Calculated properties

Formula  Space group  System  Method  Result
Cu<sub>2</sub>O<sub>3</sub>Sr  Cmmm  ε_[001] = +1.5%, uniaxial  MACE-MPA-0 (machine-learned potential)  volume 13.8 Å³ per atom
Ge<sub>2</sub>Pt<sub>3</sub>Si<sub>2</sub>Zr  Pm  -  MACE-MPA-0 (machine-learned potential)  Voigt–Reuss–Hill shear modulus 32.07 GPa; modulus of elasticity (Hill average) 88.60 GPa; Hill-averaged Poisson ratio 0.382; polycrystalline longitudinal sound velocity 3.918 km s⁻¹; polycrystalline shear wave velocity 1.714 km s⁻¹; θ<sub>D</sub> from the mean sound velocity 225.5 K
ZnInGaSe3Te  P1  -2.4% uniaxial strain along [100]  DFT (PBEsol)  conduction-band effective mass 0.11 m0
Co<sub>2</sub>GeRu<sub>2</sub>Si  P4mm  -  DFT (PBEsol)  volume 13.2 Å³ per atom
Mg<sub>2</sub>N<sub>4</sub>PTi  Fmm2  -  PBEsol+DMFT  calculated band gap E<sub>g</sub> 0.43 eV
Li<sub>4</sub>OPb<sub>2</sub>S<sub>5</sub>  Cm  -  hybrid DFT (HSE06)  volume 20.7 Å³ per atom
Cl<sub>4</sub>Cu<sub>4</sub>I<sub>2</sub>NaRb  Pm  -  PET-MAD-S 1.6 (machine-learned potential)  volume 25.9 Å³ per atom
NaLiTa2O6  R3  R3 order with 23% unlike pairs  DFT (PBEsol)  calculated band gap E<sub>g</sub> 2.03 eV
Cd<sub>3</sub>Se<sub>4</sub>Zn  P-43m  lattice parameters set to Cd<sub>3</sub>ZnS<sub>4</sub> values  PBEsol+D3  conduction-band effective mass 0.08 m0
Mg<sub>4</sub>O<sub>7</sub>Zn<sub>3</sub>  R3m  ε<sub>biax</sub> = -3% in the (11-20) plane  DFT (PBEsol)  conduction-band effective mass 0.34 m0
monoclinic Ba<sub>2</sub>BiO<sub>6</sub>Ta  -  ε<sub>biax</sub> = +3% in the (010) plane  hybrid DFT (HSE06)  conduction-band effective mass 0.51 m0
B<sub>4</sub>CrV  Pmma  lattice parameters set to VWB<sub>4</sub> values  r2SCAN+rVV10  calculated band gap E<sub>g</sub> 0.00 eV